Relaxed structures from a DFT study of O3 adsorbed on bare tetragonal SrTiO3(001), SrO-ended

They can include metastable forms and reference structures, such as a clean host or a free molecule. Learned potentials proposed many of the starting structures, and made any amorphous part.

A slab (O59Sr24Ti16), relaxed in r2SCAN+rVV10 with the first 40 atoms held:
99
Lattice="11.0046 0 0 0 11.0046 0 0 0 25" pbc="T T F"
O 5.495 0.001 5
O 10.998 0.001 5
O 2.754 2.752 5
O 8.257 2.752 5
O 5.495 5.503 5
O 10.998 5.503 5
O 2.754 8.255 5
O 8.257 8.255 5
Sr 2.751 0.003 5.193
Sr 8.253 0.003 5.193
Sr 5.499 2.754 5.193
Sr 11.001 2.754 5.193
Sr 2.751 5.505 5.193
Sr 8.253 5.505 5.193
Sr 5.499 8.256 5.193
Sr 11.001 8.256 5.193
Ti 5.501 0.002 6.918
Ti 11.003 0.002 6.918
Ti 2.749 2.753 6.918
Ti 8.252 2.753 6.918
Ti 5.501 5.505 6.918
Ti 11.003 5.505 6.918
Ti 2.749 8.256 6.918
Ti 8.252 8.256 6.918
O 4.061 1.313 6.957
O 9.564 1.313 6.957
O 1.31 1.441 6.95
O 6.812 1.441 6.95
O 4.188 4.064 6.958
O 9.69 4.064 6.958
O 1.437 4.192 6.951
O 6.939 4.192 6.951
O 4.061 6.816 6.957
O 9.564 6.816 6.957
O 1.31 6.943 6.95
O 6.812 6.943 6.95
O 4.188 9.567 6.958
O 9.69 9.567 6.958
O 1.437 9.694 6.951
O 6.939 9.694 6.951
O 0.036 0.025 8.917
O 5.476 0.02 8.915
Sr 5.553 2.75 8.929
O 8.247 2.757 8.909
Sr 10.932 2.753 8.931
O 0.055 5.445 8.934
O 5.464 5.466 8.913
Sr 8.25 5.5 8.923
Sr 2.757 5.569 8.934
O 2.741 8.256 8.914
Sr 5.497 8.254 8.924
O 8.262 8.278 8.883
Sr 11.003 8.258 8.927
Sr 2.743 10.931 8.934
Sr 8.242 11 8.922
O 2.728 2.799 8.966
Ti 2.737 2.749 10.789
O 6.964 6.821 10.772
O 9.703 6.946 10.819
O 6.807 9.566 10.845
O 9.563 9.696 10.835
Ti 5.481 0.008 10.939
O 6.944 1.305 10.863
O 9.686 1.438 10.867
O 4.192 1.482 10.932
Ti 8.218 2.751 10.923
O 6.803 4.054 10.875
O 9.567 4.182 10.882
Ti 5.487 5.508 10.946
O 1.45 6.798 10.892
O 4.203 6.962 10.867
Ti 2.741 8.23 10.949
Ti 8.235 8.247 10.867
O 1.306 9.558 10.89
O 4.044 9.709 10.89
Ti 10.988 11.001 10.932
O 1.466 1.321 10.965
O 4.037 4.19 11.042
Ti 10.998 5.503 10.957
O 1.339 4.021 11.106
Sr 8.244 5.557 12.641
Sr 5.529 8.253 12.649
Sr 10.947 8.252 12.647
Sr 8.231 10.968 12.633
Sr 10.835 2.741 12.715
Sr 2.718 10.915 12.713
O 8.235 2.737 12.834
Sr 5.541 2.781 12.773
Sr 2.716 5.514 12.837
O 10.901 5.599 12.835
O 5.684 5.664 12.783
O 2.754 8.249 12.847
O 8.253 8.247 12.79
O 5.549 10.968 12.826
O 10.936 10.956 12.824
O 2.994 2.419 13.037
O 2.005 2.552 13.965
O 3.987 4.048 14.426
O 2.809 4.018 14.984

A slab (O59Sr24Ti16), relaxed in r2SCAN+rVV10 with the first 40 atoms held:
99
Lattice="11.0046 0 0 0 11.0046 0 0 0 25" pbc="T T F"
O 5.495 0.001 5
O 10.998 0.001 5
O 2.754 2.752 5
O 8.257 2.752 5
O 5.495 5.503 5
O 10.998 5.503 5
O 2.754 8.255 5
O 8.257 8.255 5
Sr 2.751 0.003 5.193
Sr 8.253 0.003 5.193
Sr 5.499 2.754 5.193
Sr 11.001 2.754 5.193
Sr 2.751 5.505 5.193
Sr 8.253 5.505 5.193
Sr 5.499 8.256 5.193
Sr 11.001 8.256 5.193
Ti 5.501 0.002 6.918
Ti 11.003 0.002 6.918
Ti 2.749 2.753 6.918
Ti 8.252 2.753 6.918
Ti 5.501 5.505 6.918
Ti 11.003 5.505 6.918
Ti 2.749 8.256 6.918
Ti 8.252 8.256 6.918
O 4.061 1.313 6.957
O 9.564 1.313 6.957
O 1.31 1.441 6.95
O 6.812 1.441 6.95
O 4.188 4.064 6.958
O 9.69 4.064 6.958
O 1.437 4.192 6.951
O 6.939 4.192 6.951
O 4.061 6.816 6.957
O 9.564 6.816 6.957
O 1.31 6.943 6.95
O 6.812 6.943 6.95
O 4.188 9.567 6.958
O 9.69 9.567 6.958
O 1.437 9.694 6.951
O 6.939 9.694 6.951
O 5.464 0.04 8.913
Sr 8.248 0 8.926
O 0.059 0.056 8.931
Sr 5.553 2.749 8.935
O 8.246 2.754 8.909
Sr 10.932 2.758 8.926
O 0.034 5.473 8.919
O 5.48 5.487 8.914
Sr 8.248 5.51 8.922
Sr 2.751 5.58 8.933
Sr 5.495 8.249 8.921
O 8.261 8.232 8.883
Sr 0 8.261 8.929
O 2.745 8.256 8.913
Sr 2.747 10.94 8.935
O 2.724 2.705 8.965
Ti 2.74 2.756 10.788
O 6.934 6.813 10.845
O 9.685 6.935 10.833
O 6.826 9.553 10.774
O 9.573 9.685 10.818
Ti 5.496 0 10.941
O 6.937 1.318 10.863
O 9.686 1.439 10.874
Ti 8.227 2.751 10.923
O 6.808 4.062 10.878
O 4.042 4.177 10.918
O 9.562 4.185 10.872
Ti 5.489 5.498 10.937
Ti 10.996 5.511 10.934
O 1.432 6.823 10.887
O 4.176 6.939 10.885
Ti 8.244 8.261 10.868
O 1.314 9.578 10.881
O 4.063 9.692 10.887
Ti -0.001 0.005 10.961
O 4.175 1.459 11.032
O 1.328 4.047 10.983
Ti 2.747 8.279 10.951
O 1.464 1.357 11.109
Sr 8.243 5.539 12.634
Sr 5.546 8.258 12.638
Sr 10.958 8.259 12.647
Sr 8.248 10.959 12.644
Sr 10.853 2.768 12.704
Sr 2.738 5.589 12.704
Sr 5.558 2.731 12.783
O 8.239 2.755 12.835
O 5.542 5.54 12.826
O 10.931 5.565 12.824
O 2.746 8.256 12.846
O 8.249 8.259 12.79
O 5.678 10.854 12.783
O 10.89 10.915 12.833
Sr 2.769 10.989 12.834
O 3.003 3.081 13.034
O 2.018 2.957 13.97
O 3.994 1.452 14.44
O 2.811 1.494 14.989

A slab (O59Sr24Ti16), relaxed in r2SCAN+rVV10 with the first 40 atoms held:
99
Lattice="11.0046 0 0 0 11.0046 0 0 0 25" pbc="T T F"
O 5.495 0.001 5
O 10.998 0.001 5
O 2.754 2.752 5
O 8.257 2.752 5
O 5.495 5.503 5
O 10.998 5.503 5
O 2.754 8.255 5
O 8.257 8.255 5
Sr 2.751 0.003 5.193
Sr 8.253 0.003 5.193
Sr 5.499 2.754 5.193
Sr 11.001 2.754 5.193
Sr 2.751 5.505 5.193
Sr 8.253 5.505 5.193
Sr 5.499 8.256 5.193
Sr 11.001 8.256 5.193
Ti 5.501 0.002 6.918
Ti 11.003 0.002 6.918
Ti 2.749 2.753 6.918
Ti 8.252 2.753 6.918
Ti 5.501 5.505 6.918
Ti 11.003 5.505 6.918
Ti 2.749 8.256 6.918
Ti 8.252 8.256 6.918
O 4.061 1.313 6.957
O 9.564 1.313 6.957
O 1.31 1.441 6.95
O 6.812 1.441 6.95
O 4.188 4.064 6.958
O 9.69 4.064 6.958
O 1.437 4.192 6.951
O 6.939 4.192 6.951
O 4.061 6.816 6.957
O 9.564 6.816 6.957
O 1.31 6.943 6.95
O 6.812 6.943 6.95
O 4.188 9.567 6.958
O 9.69 9.567 6.958
O 1.437 9.694 6.951
O 6.939 9.694 6.951
Sr 2.803 0.007 8.935
O 2.704 2.713 8.913
O 8.304 2.697 8.93
Sr 5.497 2.756 8.926
Sr 11.001 2.821 8.935
O 0.002 5.502 8.913
Sr 2.744 5.51 8.921
O 5.519 5.526 8.883
Sr 8.254 5.5 8.929
Sr 0 8.178 8.935
Sr 5.498 8.25 8.922
O 2.719 8.272 8.915
O 8.28 8.286 8.919
O 5.502 11.003 8.909
Sr 8.182 11.001 8.928
O 10.988 0.046 8.966
Ti 10.995 -0.001 10.788
O 6.822 4.073 10.821
O 4.076 4.203 10.769
O 6.933 6.824 10.837
O 4.181 6.943 10.84
Ti 5.475 0.005 10.922
O 6.932 1.315 10.876
O 4.183 1.432 10.857
Ti 2.745 2.756 10.942
O 1.312 4.066 10.892
O 9.568 4.178 10.875
Ti 5.493 5.499 10.868
O 1.422 6.82 10.89
O 9.684 6.933 10.881
Ti 8.245 8.248 10.935
Ti 2.738 8.262 10.938
O 1.291 9.582 10.93
O 6.812 9.573 10.877
O 4.058 9.693 10.875
O 1.422 1.296 11.037
Ti 8.252 2.751 10.959
Ti 11.001 5.48 10.952
O 9.584 9.709 10.981
O 9.716 1.395 11.102
Sr 5.498 2.799 12.644
Sr 2.798 5.501 12.639
Sr 8.209 5.499 12.647
Sr 5.49 8.22 12.634
Sr 10.988 8.168 12.704
Sr 8.1 10.992 12.703
Sr 2.804 0.023 12.784
O 5.486 -0.001 12.835
Sr 0.013 2.764 12.834
O 8.144 2.842 12.832
O 2.933 2.904 12.782
O 5.492 5.497 12.789
O 10.989 5.501 12.846
O 2.797 8.215 12.827
O 8.187 8.191 12.825
O 0.239 10.677 13.046
O 10.261 10.83 13.979
O 1.255 1.297 14.436
O 0.075 1.278 14.993

A slab (O59Sr24Ti16), relaxed in r2SCAN+rVV10 with the first 40 atoms held:
99
Lattice="11.0046 0 0 0 11.0046 0 0 0 25" pbc="T T F"
O 5.495 0.001 5
O 10.998 0.001 5
O 2.754 2.752 5
O 8.257 2.752 5
O 5.495 5.503 5
O 10.998 5.503 5
O 2.754 8.255 5
O 8.257 8.255 5
Sr 2.751 0.003 5.193
Sr 8.253 0.003 5.193
Sr 5.499 2.754 5.193
Sr 11.001 2.754 5.193
Sr 2.751 5.505 5.193
Sr 8.253 5.505 5.193
Sr 5.499 8.256 5.193
Sr 11.001 8.256 5.193
Ti 5.501 0.002 6.918
Ti 11.003 0.002 6.918
Ti 2.749 2.753 6.918
Ti 8.252 2.753 6.918
Ti 5.501 5.505 6.918
Ti 11.003 5.505 6.918
Ti 2.749 8.256 6.918
Ti 8.252 8.256 6.918
O 4.061 1.313 6.957
O 9.564 1.313 6.957
O 1.31 1.441 6.95
O 6.812 1.441 6.95
O 4.188 4.064 6.958
O 9.69 4.064 6.958
O 1.437 4.192 6.951
O 6.939 4.192 6.951
O 4.061 6.816 6.957
O 9.564 6.816 6.957
O 1.31 6.943 6.95
O 6.812 6.943 6.95
O 4.188 9.567 6.958
O 9.69 9.567 6.958
O 1.437 9.694 6.951
O 6.939 9.694 6.951
Sr 2.821 0.005 8.926
O 5.506 0.005 8.909
O 2.712 2.721 8.92
O 8.272 2.734 8.914
Sr 5.505 2.757 8.921
Sr 11.002 2.829 8.934
O 0.002 5.506 8.914
Sr 2.748 5.508 8.928
O 5.49 5.483 8.883
Sr 8.257 5.497 8.921
Sr 0 8.187 8.935
O 2.688 8.309 8.931
Sr 5.505 8.252 8.926
O 8.288 8.292 8.913
Sr 8.199 11.001 8.936
O 0.023 10.961 8.965
Ti 0.008 0.003 10.788
O 6.819 4.064 10.845
O 4.068 4.182 10.832
O 6.924 6.805 10.775
O 4.176 6.933 10.819
O 6.942 1.313 10.88
O 4.188 1.432 10.874
O 9.708 1.424 10.919
Ti 8.264 2.744 10.938
Ti 2.757 2.758 10.934
O 1.317 4.075 10.887
O 9.578 4.186 10.884
Ti 5.509 5.507 10.867
O 1.43 6.83 10.883
O 9.687 6.939 10.888
Ti 8.256 8.251 10.941
O 6.817 9.574 10.861
O 4.068 9.691 10.873
Ti 5.526 11.002 10.923
O 1.417 1.298 10.985
Ti 0.001 5.526 10.951
Ti 2.749 8.256 10.961
O 9.579 9.71 11.031
O 1.285 9.613 11.109
Sr 5.51 2.787 12.634
Sr 2.796 5.506 12.647
Sr 8.207 5.506 12.638
Sr 5.504 8.206 12.643
Sr 2.899 0.014 12.704
Sr 0.011 2.837 12.704
O 5.513 0.002 12.835
O 2.82 2.816 12.824
O 8.21 2.79 12.826
O -0.001 5.504 12.847
O 5.502 5.508 12.79
O 8.074 8.105 12.783
O 2.861 8.166 12.833
Sr 10.986 8.238 12.833
Sr 8.195 10.98 12.782
O 10.748 0.326 13.036
O 0.73 0.204 13.969
O 9.759 9.707 14.438
O 10.94 9.744 14.992

A slab (O59Sr24Ti16), relaxed in r2SCAN+rVV10 with the first 40 atoms held:
99
Lattice="11.0046 0 0 0 11.0046 0 0 0 25" pbc="T T F"
O 5.495 0.001 5
O 10.998 0.001 5
O 2.754 2.752 5
O 8.257 2.752 5
O 5.495 5.503 5
O 10.998 5.503 5
O 2.754 8.255 5
O 8.257 8.255 5
Sr 2.751 0.003 5.193
Sr 8.253 0.003 5.193
Sr 5.499 2.754 5.193
Sr 11.001 2.754 5.193
Sr 2.751 5.505 5.193
Sr 8.253 5.505 5.193
Sr 5.499 8.256 5.193
Sr 11.001 8.256 5.193
Ti 5.501 0.002 6.918
Ti 11.003 0.002 6.918
Ti 2.749 2.753 6.918
Ti 8.252 2.753 6.918
Ti 5.501 5.505 6.918
Ti 11.003 5.505 6.918
Ti 2.749 8.256 6.918
Ti 8.252 8.256 6.918
O 4.061 1.313 6.957
O 9.564 1.313 6.957
O 1.31 1.441 6.95
O 6.812 1.441 6.95
O 4.188 4.064 6.958
O 9.69 4.064 6.958
O 1.437 4.192 6.951
O 6.939 4.192 6.951
O 4.061 6.816 6.957
O 9.564 6.816 6.957
O 1.31 6.943 6.95
O 6.812 6.943 6.95
O 4.188 9.567 6.958
O 9.69 9.567 6.958
O 1.437 9.694 6.951
O 6.939 9.694 6.951
O 0.02 0.019 8.941
Sr 2.776 0.007 8.93
O 5.507 0.004 8.912
Sr 8.226 0.006 8.922
O 2.713 2.718 8.925
O 8.25 2.745 8.912
Sr 5.493 2.75 8.923
Sr 11.003 2.783 8.925
O 0.005 5.504 8.913
Sr 2.746 5.5 8.92
O 5.513 5.511 8.903
Sr 8.251 5.498 8.919
Sr 0.003 8.231 8.924
O 2.739 8.254 8.912
Sr 5.496 8.255 8.92
O 8.261 8.268 8.916
O 4.055 4.203 10.833
Ti 0.01 0.011 10.87
Ti 5.502 -0.001 10.922
O 6.946 1.304 10.883
O 4.191 1.441 10.879
O 9.706 1.454 10.89
Ti 8.25 2.751 10.914
O 1.297 4.05 10.891
O 6.801 4.057 10.864
O 9.548 4.207 10.868
Ti 5.495 5.497 10.901
Ti 11.004 5.503 10.927
O 1.446 6.804 10.883
O 6.95 6.808 10.87
O 4.199 6.946 10.86
O 9.702 6.955 10.876
Ti 8.245 8.243 10.927
Ti 2.75 8.251 10.914
O 1.308 9.562 10.89
O 6.811 9.561 10.878
O 4.066 9.69 10.867
O 9.562 9.705 10.875
O 1.432 1.291 11.021
Ti 2.752 2.756 10.956
Sr 8.24 5.496 12.649
Sr 5.497 8.24 12.646
Sr 8.242 0.001 12.671
Sr 5.503 2.761 12.659
Sr 10.948 2.803 12.709
Sr 2.768 5.503 12.658
Sr 0.001 8.248 12.671
Sr 2.813 10.95 12.717
O 2.845 2.842 12.829
O 8.237 2.778 12.82
O 5.497 5.502 12.816
O 10.984 5.499 12.831
O 2.779 8.24 12.82
O 8.247 8.248 12.825
O 10.842 10.856 12.841
O 5.492 10.992 12.83
O 0.988 0.988 14.526
O 1.646 0.074 15.185
O 0.078 1.647 15.187

A slab (O59Sr24Ti16), relaxed in r2SCAN+rVV10 with the first 40 atoms held:
99
Lattice="11.0046 0 0 0 11.0046 0 0 0 25" pbc="T T F"
O 5.495 0.001 5
O 10.998 0.001 5
O 2.754 2.752 5
O 8.257 2.752 5
O 5.495 5.503 5
O 10.998 5.503 5
O 2.754 8.255 5
O 8.257 8.255 5
Sr 2.751 0.003 5.193
Sr 8.253 0.003 5.193
Sr 5.499 2.754 5.193
Sr 11.001 2.754 5.193
Sr 2.751 5.505 5.193
Sr 8.253 5.505 5.193
Sr 5.499 8.256 5.193
Sr 11.001 8.256 5.193
Ti 5.501 0.002 6.918
Ti 11.003 0.002 6.918
Ti 2.749 2.753 6.918
Ti 8.252 2.753 6.918
Ti 5.501 5.505 6.918
Ti 11.003 5.505 6.918
Ti 2.749 8.256 6.918
Ti 8.252 8.256 6.918
O 4.061 1.313 6.957
O 9.564 1.313 6.957
O 1.31 1.441 6.95
O 6.812 1.441 6.95
O 4.188 4.064 6.958
O 9.69 4.064 6.958
O 1.437 4.192 6.951
O 6.939 4.192 6.951
O 4.061 6.816 6.957
O 9.564 6.816 6.957
O 1.31 6.943 6.95
O 6.812 6.943 6.95
O 4.188 9.567 6.958
O 9.69 9.567 6.958
O 1.437 9.694 6.951
O 6.939 9.694 6.951
O 0.003 0.003 8.911
Sr 2.75 0.021 8.93
Sr 8.254 0.002 8.921
Sr -0.001 2.75 8.921
O 2.744 2.751 8.912
Sr 5.5 2.756 8.923
O 8.253 2.757 8.908
O 0.008 5.511 8.916
Sr 2.755 5.485 8.92
O 5.498 5.509 8.912
Sr 8.245 5.504 8.921
O 2.757 8.258 8.93
Sr 5.521 8.25 8.926
O 8.249 8.253 8.911
Sr 10.986 8.257 8.924
O 5.487 10.994 8.917
Ti -0.001 0.001 10.921
Ti 5.502 0.006 10.928
O 1.459 1.293 10.884
O 6.969 1.29 10.856
O 4.214 1.469 10.877
O 9.715 1.467 10.869
Ti 2.752 2.755 10.93
Ti 8.248 2.75 10.913
O 1.286 4.043 10.877
O 6.79 4.038 10.871
O 4.036 4.218 10.875
O 9.541 4.217 10.876
Ti 5.501 5.507 10.926
Ti 10.996 5.5 10.924
O 1.462 6.795 10.874
O 6.968 6.787 10.877
O 4.215 6.973 10.896
O 9.716 6.966 10.878
Ti 2.759 8.267 10.885
Ti 8.25 8.256 10.927
O 1.283 9.541 10.875
O 6.784 9.538 10.877
O 4.026 9.717 10.938
O 9.537 9.719 10.872
Sr 2.732 0.023 12.726
Sr 8.248 0.006 12.665
Sr 10.999 2.749 12.653
Sr 5.505 2.751 12.668
Sr 2.752 5.512 12.665
Sr 8.245 5.5 12.657
Sr 0.002 8.258 12.665
Sr 5.525 8.253 12.72
O 5.553 0.043 12.81
O 10.988 0.008 12.822
O 2.745 2.76 12.829
O 8.251 2.751 12.824
O 0.001 5.505 12.829
O 5.515 5.482 12.825
O 2.651 8.178 12.832
O 8.254 8.251 12.827
O 3.55 9.04 15.084
O 4.816 8.732 15.199
O 3.285 10.315 15.192

A slab (O59Sr24Ti16), relaxed in r2SCAN+rVV10 with the first 40 atoms held:
99
Lattice="11.0046 0 0 0 11.0046 0 0 0 25" pbc="T T F"
O 5.495 0.001 5
O 10.998 0.001 5
O 2.754 2.752 5
O 8.257 2.752 5
O 5.495 5.503 5
O 10.998 5.503 5
O 2.754 8.255 5
O 8.257 8.255 5
Sr 2.751 0.003 5.193
Sr 8.253 0.003 5.193
Sr 5.499 2.754 5.193
Sr 11.001 2.754 5.193
Sr 2.751 5.505 5.193
Sr 8.253 5.505 5.193
Sr 5.499 8.256 5.193
Sr 11.001 8.256 5.193
Ti 5.501 0.002 6.918
Ti 11.003 0.002 6.918
Ti 2.749 2.753 6.918
Ti 8.252 2.753 6.918
Ti 5.501 5.505 6.918
Ti 11.003 5.505 6.918
Ti 2.749 8.256 6.918
Ti 8.252 8.256 6.918
O 4.061 1.313 6.957
O 9.564 1.313 6.957
O 1.31 1.441 6.95
O 6.812 1.441 6.95
O 4.188 4.064 6.958
O 9.69 4.064 6.958
O 1.437 4.192 6.951
O 6.939 4.192 6.951
O 4.061 6.816 6.957
O 9.564 6.816 6.957
O 1.31 6.943 6.95
O 6.812 6.943 6.95
O 4.188 9.567 6.958
O 9.69 9.567 6.958
O 1.437 9.694 6.951
O 6.939 9.694 6.951
O 0.02 0.018 8.939
Sr 2.775 0.006 8.929
O 5.508 0.005 8.912
Sr 8.226 0.004 8.922
O 2.713 2.718 8.924
Sr 5.493 2.75 8.923
O 8.25 2.745 8.912
Sr 11.004 2.781 8.924
O 0.006 5.505 8.912
Sr 2.746 5.5 8.92
O 5.513 5.512 8.903
Sr 8.251 5.498 8.919
Sr 0.002 8.23 8.924
O 2.738 8.255 8.912
Sr 5.497 8.255 8.92
O 8.261 8.267 8.916
O 4.053 4.205 10.833
Ti 0.01 0.01 10.87
O 6.949 1.303 10.883
O 4.194 1.443 10.878
O 9.708 1.457 10.889
Ti 8.25 2.749 10.913
O 1.295 4.049 10.89
O 6.799 4.055 10.864
O 9.547 4.209 10.867
Ti 5.495 5.495 10.902
Ti 11.003 5.501 10.926
O 1.448 6.803 10.884
O 6.952 6.807 10.871
O 4.2 6.948 10.861
O 9.704 6.957 10.876
Ti 2.749 8.249 10.913
Ti 8.245 8.242 10.927
O 1.307 9.561 10.89
O 6.81 9.559 10.878
O 4.064 9.692 10.867
O 9.561 9.707 10.875
Ti 5.501 11.003 10.922
O 1.435 1.289 11.016
Ti 2.752 2.754 10.955
Sr 8.241 5.494 12.65
Sr 5.497 8.239 12.646
Sr 5.503 2.759 12.659
Sr 10.948 2.8 12.709
Sr 2.768 5.501 12.658
Sr 0.001 8.246 12.671
Sr 2.81 10.948 12.717
Sr 8.242 11.003 12.671
O 2.843 2.84 12.828
O 8.239 2.779 12.82
O 5.495 5.501 12.816
O 10.984 5.5 12.83
O 2.78 8.242 12.821
O 8.249 8.25 12.826
O 10.847 10.86 12.838
O 5.494 10.994 12.829
O 0.991 0.99 14.532
O 1.645 0.072 15.189
O 0.078 1.647 15.193

A slab (O59Sr24Ti16), relaxed in r2SCAN+rVV10 with the first 40 atoms held:
99
Lattice="11.0046 0 0 0 11.0046 0 0 0 25" pbc="T T F"
O 5.495 0.001 5
O 10.998 0.001 5
O 2.754 2.752 5
O 8.257 2.752 5
O 5.495 5.503 5
O 10.998 5.503 5
O 2.754 8.255 5
O 8.257 8.255 5
Sr 2.751 0.003 5.193
Sr 8.253 0.003 5.193
Sr 5.499 2.754 5.193
Sr 11.001 2.754 5.193
Sr 2.751 5.505 5.193
Sr 8.253 5.505 5.193
Sr 5.499 8.256 5.193
Sr 11.001 8.256 5.193
Ti 5.501 0.002 6.918
Ti 11.003 0.002 6.918
Ti 2.749 2.753 6.918
Ti 8.252 2.753 6.918
Ti 5.501 5.505 6.918
Ti 11.003 5.505 6.918
Ti 2.749 8.256 6.918
Ti 8.252 8.256 6.918
O 4.061 1.313 6.957
O 9.564 1.313 6.957
O 1.31 1.441 6.95
O 6.812 1.441 6.95
O 4.188 4.064 6.958
O 9.69 4.064 6.958
O 1.437 4.192 6.951
O 6.939 4.192 6.951
O 4.061 6.816 6.957
O 9.564 6.816 6.957
O 1.31 6.943 6.95
O 6.812 6.943 6.95
O 4.188 9.567 6.958
O 9.69 9.567 6.958
O 1.437 9.694 6.951
O 6.939 9.694 6.951
O 0.04 0.042 8.914
O 5.488 0.027 8.914
Sr 8.245 0.008 8.921
Sr 5.576 2.752 8.933
O 8.25 2.751 8.914
Sr 10.936 2.755 8.935
O 0.056 5.447 8.931
O 5.473 5.472 8.919
Sr 8.257 5.502 8.929
Sr 2.754 5.574 8.926
O 8.226 8.24 8.883
O 2.747 8.256 8.909
Sr 5.506 8.259 8.922
Sr 11.001 8.259 8.927
Sr 2.745 10.953 8.935
O 2.699 2.772 8.965
Ti 2.751 2.761 10.788
O 6.932 6.821 10.836
O 9.682 6.933 10.818
O 6.81 9.572 10.844
O 9.551 9.68 10.77
Ti 5.494 0.013 10.938
Ti 11.001 0.006 10.942
O 6.935 1.326 10.89
O 9.689 1.438 10.888
O 4.174 1.46 10.92
O 6.821 4.069 10.885
O 9.576 4.187 10.877
Ti 5.508 5.511 10.933
O 1.436 6.821 10.877
O 4.182 6.944 10.872
Ti 2.746 8.28 10.922
Ti 8.257 8.263 10.867
O 1.316 9.57 10.862
O 4.06 9.698 10.874
O 1.455 1.327 11.035
Ti 8.275 2.755 10.951
O 4.044 4.173 10.978
Ti 0.001 5.503 10.961
O 1.354 4.038 11.108
Sr 8.256 5.548 12.647
Sr 5.535 8.264 12.634
Sr 10.955 8.258 12.644
Sr 8.255 10.959 12.639
Sr 5.586 2.767 12.704
Sr 2.766 5.654 12.703
Sr 10.986 2.736 12.835
O 8.255 2.76 12.846
O 5.562 5.571 12.824
O 10.909 5.613 12.832
O 2.755 8.268 12.835
O 8.259 8.26 12.789
O 10.85 10.826 12.783
Sr 2.729 10.949 12.782
O 5.535 10.96 12.826
O 3.076 2.503 13.037
O 2.946 3.489 13.97
O 1.453 1.504 14.435
O 1.483 2.684 14.99

A slab (O59Sr24Ti16), relaxed in r2SCAN+rVV10 with the first 40 atoms held:
99
Lattice="11.0046 0 0 0 11.0046 0 0 0 25" pbc="T T F"
O 5.495 0.001 5
O 10.998 0.001 5
O 2.754 2.752 5
O 8.257 2.752 5
O 5.495 5.503 5
O 10.998 5.503 5
O 2.754 8.255 5
O 8.257 8.255 5
Sr 2.751 0.003 5.193
Sr 8.253 0.003 5.193
Sr 5.499 2.754 5.193
Sr 11.001 2.754 5.193
Sr 2.751 5.505 5.193
Sr 8.253 5.505 5.193
Sr 5.499 8.256 5.193
Sr 11.001 8.256 5.193
Ti 5.501 0.002 6.918
Ti 11.003 0.002 6.918
Ti 2.749 2.753 6.918
Ti 8.252 2.753 6.918
Ti 5.501 5.505 6.918
Ti 11.003 5.505 6.918
Ti 2.749 8.256 6.918
Ti 8.252 8.256 6.918
O 4.061 1.313 6.957
O 9.564 1.313 6.957
O 1.31 1.441 6.95
O 6.812 1.441 6.95
O 4.188 4.064 6.958
O 9.69 4.064 6.958
O 1.437 4.192 6.951
O 6.939 4.192 6.951
O 4.061 6.816 6.957
O 9.564 6.816 6.957
O 1.31 6.943 6.95
O 6.812 6.943 6.95
O 4.188 9.567 6.958
O 9.69 9.567 6.958
O 1.437 9.694 6.951
O 6.939 9.694 6.951
Sr 2.751 0.046 8.93
O 2.741 2.752 8.913
Sr 5.502 2.753 8.923
O 8.244 2.778 8.897
Sr 10.999 2.753 8.921
O 0.037 5.54 8.934
Sr 2.752 5.454 8.925
O 5.507 5.497 8.908
Sr 8.24 5.506 8.919
O 2.736 8.285 8.943
Sr 5.569 8.252 8.917
O 8.25 8.253 8.916
Sr 10.945 8.263 8.936
O 0.014 10.985 8.912
O 5.458 10.954 8.928
Sr 8.253 10.997 8.921
O 6.974 1.283 10.815
O 9.714 1.487 10.817
O 4.258 7.009 10.837
Ti 2.765 8.27 10.807
O 1.46 1.286 10.878
O 4.212 1.459 10.861
Ti 2.739 2.729 10.918
Ti 8.238 2.744 10.887
O 1.284 4.03 10.892
O 6.782 4.035 10.878
O 4.034 4.214 10.874
O 9.53 4.234 10.858
Ti 5.491 5.517 10.918
O 1.509 6.778 10.928
O 6.997 6.764 10.878
O 9.743 6.991 10.917
O 1.28 9.531 10.948
O 6.757 9.517 10.902
O 9.514 9.732 10.88
Ti 10.992 11.003 10.926
Ti 5.504 0.003 10.958
Ti 10.973 5.494 10.954
Ti 8.248 8.254 10.965
O 3.994 9.701 11.086
Sr 8.245 0.032 12.669
Sr 5.509 2.747 12.65
Sr 10.957 2.732 12.65
Sr 2.74 5.368 12.695
Sr 8.231 5.483 12.66
Sr 5.482 8.241 12.74
Sr 2.704 0.064 12.805
O 5.613 0.129 12.818
O 10.91 0.089 12.803
O 2.763 2.73 12.839
O 8.258 2.741 12.807
O 5.492 5.51 12.826
O 10.982 5.456 12.841
O 2.528 7.851 12.777
Sr 0.022 8.297 12.779
O 8.225 8.248 12.853
O 3.792 9.294 14.524
O 1.601 9.585 14.764
O 2.705 9.017 15.263
